{"formula": "Eu2AlO3N", "sg": "I4mm", "xc": "r2SCAN", "net magnetic moment μ [μB per atom]": 1.71}
{"formula": "Na2Ni2O4I", "sg": "P-1", "xc": "r2SCAN", "remark": "the magnetic order is undecided", "net magnetic moment μ [μB per atom]": 0.00}
{"formula": "Bi2GaO4Br", "sg": "P4/nbm, #125", "xc": "r²SCAN+rVV10", "net magnetic moment μ [μB per atom]": 0.00}
{"formula": "LiFeSiO4", "sg": "Pc", "xc": "r²SCAN+U+rVV10", "net magnetic moment μ [μB per atom]": 0.00}
{"formula": "Au2P3", "sg": "C2/m", "xc": "r²SCAN+rVV10", "net magnetic moment μ [μB per atom]": 0.00}
{"formula": "Mg4ZnS5", "sg": "R-3m", "xc": "r²SCAN+rVV10", "net magnetic moment μ [μB per atom]": 0.00}
{"formula": "CrSF", "sg": "Imma, #74", "xc": "PBE", "net magnetic moment μ [μB per atom]": 1.00}
{"formula": "Sr2MgIrO6", "sg": "I4/m, #87", "xc": "r²SCAN+rVV10", "net magnetic moment μ [μB per atom]": 0.00}